Within DFT-r2SCAN, Nb4W3Cr in P4/mmm, No. 123 is found to have an electrons per atom (filled shells, Nb 4d) of 4.2, a band centre from the Fermi level (filled shells, Nb 4d) of -2.13 eV, an electrons per atom (filled shells, W 5d) of 4.9, a band centre from the Fermi level (filled shells, W 5d) of -2.05 eV, an electrons per atom (filled shells, Cr 3d) of 5.1 and a band centre from the Fermi level (filled shells, Cr 3d) of -1.44 eV.
Mg14NiAlO16 in Pmmm was studied in r2SCAN+U, where its electrons per atom (filled shells, Ni 3d) equals 8.9, its band centre from the valence band top (filled shells, Ni 3d) equals -1.59 eV, its electrons per atom (filled shells, Al 3p) equals 0.7, its band centre from the valence band top (filled shells, Al 3p) equals -7.41 eV, its electrons per atom (filled shells, O 2p) equals 5.5 and its band centre from the valence band top (filled shells, O 2p) equals -5.63 eV.
Bi3ScTi3O12 in Pc, No. 7 was studied in DFT-r2SCAN, where its electrons per atom (filled shells, Ti 3d) equals 2.0, its band centre from the valence band top (filled shells, Ti 3d) equals -3.35 eV, its electrons per atom (filled shells, O 2p) equals 4.9 and its band centre from the valence band top (filled shells, O 2p) equals -2.65 eV.
K2MnTe2 in Ibam, No. 72 was studied in r2SCAN+rVV10, where its electrons per atom (filled shells, Te 5p) equals 5.2 and its band centre from the valence band top (filled shells, Te 5p) equals -1.39 eV.
YCu3Se3 in R-3 was studied in DFT-r2SCAN, where its electrons per atom (filled shells, Y 4d) equals 2.0, its electrons per atom (filled shells, Cu 3d) equals 9.8, its band centre from the valence band top (filled shells, Cu 3d) equals -2.33 eV, its electrons per atom (filled shells, Se 4p) equals 4.8 and its band centre from the valence band top (filled shells, Se 4p) equals -4.01 eV.
Y2InTe4 in Fd-3m, No. 227 was studied in r2SCAN+rVV10, where its electrons per atom (filled shells, Y 4d) equals 1.9, its electrons per atom (filled shells, In 5s) equals 1.4, its band centre from the Fermi level (filled shells, In 5s) equals -5.50 eV, its electrons per atom (filled shells, In 5p) equals 1.5, its electrons per atom (filled shells, Te 5s) equals 1.7 and its band centre from the Fermi level (filled shells, Te 5s) equals -11.67 eV.
Y2Ni3PdGa4 in P-4m2 was studied in DFT-r2SCAN, where its electrons per atom (filled shells, Ga 4s) equals 1.2, its band centre from the Fermi level (filled shells, Ga 4s) equals -6.79 eV, its electrons per atom (filled shells, Ga 4p) equals 2.4 and its band centre from the Fermi level (filled shells, Ga 4p) equals -2.95 eV.
Sr5Si2P6 in Pbam, No. 55 was studied in r2SCAN+rVV10, where its electrons per atom (filled shells, Si 3p) equals 2.5, its electrons per atom (filled shells, P 3p) equals 4.4 and its band centre from the valence band top (filled shells, P 3p) equals -2.08 eV.
Within DFT-r2SCAN, Pt9InAl2 in P4/mmm, No. 123 is found to have an electrons per atom (filled shells, Al 3p) of 2.1 and a band centre from the Fermi level (filled shells, Al 3p) of -5.03 eV.
Pt8ZnAl2 in C2/m, No. 12 was studied in DFT-r2SCAN, where its electrons per atom (filled shells, Pt 5d) equals 9.1, its band centre from the Fermi level (filled shells, Pt 5d) equals -3.48 eV, its electrons per atom (filled shells, Zn 3d) equals 10, its band centre from the Fermi level (filled shells, Zn 3d) equals -7.29 eV, its electrons per atom (filled shells, Al 3p) equals 2.2 and its band centre from the Fermi level (filled shells, Al 3p) equals -5.03 eV.
Y4CoSe3 in P2/c, No. 13 was studied in DFT-r2SCAN, where its electrons per atom (filled shells, Y 4d) equals 2.0, its band centre from the valence band top (filled shells, Y 4d) equals -2.54 eV, its electrons per atom (filled shells, Co 3d) equals 7.9, its band centre from the valence band top (filled shells, Co 3d) equals -1.45 eV, its electrons per atom (filled shells, Se 4p) equals 4.7 and its band centre from the valence band top (filled shells, Se 4p) equals -4.14 eV.
Li2GaAlSi2O8·2H2O in P21 was studied in DFT-r2SCAN, where its electrons per atom (filled shells, Ga 4s) equals 0.5, its band centre from the valence band top (filled shells, Ga 4s) equals -5.99 eV, its electrons per atom (filled shells, Ga 4p) equals 0.8, its band centre from the valence band top (filled shells, Ga 4p) equals -3.46 eV, its electrons per atom (filled shells, Al 3p) equals 0.7 and its band centre from the valence band top (filled shells, Al 3p) equals -3.36 eV.
Within r2SCAN+U, Tl2CeInCl6 in P21/c is found to have an electrons per atom (filled shells, In 5s) of 1.9, a band centre from the valence band top (filled shells, In 5s) of -2.45 eV, an electrons per atom (filled shells, In 5p) of 0.7, an electrons per atom (filled shells, Cl 3p) of 5.4 and a band centre from the valence band top (filled shells, Cl 3p) of -3.02 eV.
Within DFT-r2SCAN, SrErCuS3 in Cmcm, No. 63 is found to have an electrons per atom (filled shells, Er 5d) of 2.0, an electrons per atom (filled shells, Cu 3d) of 9.7, a band centre from the valence band top (filled shells, Cu 3d) of -1.90 eV, an electrons per atom (filled shells, S 3p) of 5.0 and a band centre from the valence band top (filled shells, S 3p) of -2.98 eV.
Eu2SnS4 in Pbam was studied in r2SCAN+rVV10, where its electrons per atom (filled shells, Eu 5d) equals 1.5, its electrons per atom (filled shells, Eu 4f) equals 6.8, its band centre from the Fermi level (filled shells, Eu 4f) equals -0.24 eV, its electrons per atom (filled shells, Sn 5s) equals 1.3, its band centre from the Fermi level (filled shells, Sn 5s) equals -7.71 eV and its electrons per atom (filled shells, Sn 5p) equals 1.8.
BaSc(AsO4)2 in C2/m was studied in DFT-r2SCAN, where its electrons per atom (filled shells, As 4p) equals 1.1, its band centre from the Fermi level (filled shells, As 4p) equals -4.20 eV, its electrons per atom (filled shells, O 2p) equals 5.0 and its band centre from the Fermi level (filled shells, O 2p) equals -1.94 eV.
Within r2SCAN+U, Mg14CoMnO16 in P4/mmm, No. 123 is found to have an electrons per atom (filled shells, Co 3d) of 7.2, a band centre from the valence band top (filled shells, Co 3d) of -3.60 eV, an electrons per atom (filled shells, Mn 3d) of 5.2, a band centre from the valence band top (filled shells, Mn 3d) of -2.57 eV, an electrons per atom (filled shells, O 2p) of 5.5 and a band centre from the valence band top (filled shells, O 2p) of -3.99 eV.
Within DFT-r2SCAN, Ni7AsP2 in I4/mmm, No. 139 is found to have an electrons per atom (filled shells, P 3p) of 3.9 and a band centre from the Fermi level (filled shells, P 3p) of -5.93 eV.
DyAuSn in P6_3mc, No. 186 was studied in DFT-r2SCAN, where its electrons per atom (filled shells, Dy 5d) equals 2.2, its band centre from the Fermi level (filled shells, Dy 5d) equals -3.19 eV, its electrons per atom (filled shells, Au 5d) equals 9.6, its band centre from the Fermi level (filled shells, Au 5d) equals -5.72 eV, its electrons per atom (filled shells, Sn 5s) equals 1.4 and its band centre from the Fermi level (filled shells, Sn 5s) equals -8.37 eV.
Within DFT-r2SCAN, Ag2In4Sn in Cm is found to have an electrons per atom (filled shells, Ag 4d) of 9.8, a band centre from the Fermi level (filled shells, Ag 4d) of -5.23 eV, an electrons per atom (filled shells, In 5s) of 1.3, a band centre from the Fermi level (filled shells, In 5s) of -4.98 eV, an electrons per atom (filled shells, In 5p) of 1.9 and a band centre from the Fermi level (filled shells, In 5p) of -3.23 eV.
Within r2SCAN+rVV10, BiO(NO3) in Aem2, No. 39 is found to have an electrons per atom (filled shells, Bi 6s) of 1.8, a band centre from the valence band top (filled shells, Bi 6s) of -7.93 eV, an electrons per atom (filled shells, Bi 6p) of 1.3, a band centre from the valence band top (filled shells, Bi 6p) of -3.58 eV, an electrons per atom (filled shells, N 2p) of 1.8 and a band centre from the valence band top (filled shells, N 2p) of -7.78 eV.
Within r2SCAN+rVV10, Li2Ba4Cd3As6 in Cmcm, No. 63 is found to have an electrons per atom (filled shells, Ba 5p) of 6.0, a band centre from the valence band top (filled shells, Ba 5p) of -13.31 eV, an electrons per atom (filled shells, Cd 4d) of 10, a band centre from the valence band top (filled shells, Cd 4d) of -8.77 eV, an electrons per atom (filled shells, As 4s) of 1.8 and a band centre from the valence band top (filled shells, As 4s) of -10.09 eV.
Sr2MgP2 in Cmc2_1, No. 36 was studied in r2SCAN+rVV10, where its electrons per atom (filled shells, P 3p) equals 5.0 and its band centre from the valence band top (filled shells, P 3p) equals -1.35 eV.
Sr2CaAg2Al7 in R-3m, No. 166 was studied in DFT-r2SCAN, where its electrons per atom (filled shells, Ag 4d) equals 9.8, its band centre from the Fermi level (filled shells, Ag 4d) equals -5.65 eV, its electrons per atom (filled shells, Al 3p) equals 2.6 and its band centre from the Fermi level (filled shells, Al 3p) equals -2.74 eV.